Simulation summary

Compound; Space group; System; Method; Remark; no-phonon line energy for hole trapping by the defect in charge state -1 [eV]; Franck–Condon shift for hole capture at charge -1 [eV]; Average phonon energy ⟨ħω⟩ for hole trapping at a defect of charge -1 [meV]; Lower bound on the electron–phonon coupling strength (Huang–Rhys S) for hole capture at defect charge -1; Classical barrier ΔEb for non-radiative hole capture in the -1 charge state [eV]; PL peak position for radiative hole capture by the -1 charge state [eV]
AlSiSe3; P-31m, no. 162; F atom occupying a Se lattice site (FSe); r2SCAN+rVV10 with HSE06 band edges; further charges may be stable; 1.29; 0.56; 24; 23.5; 0.24; 0.73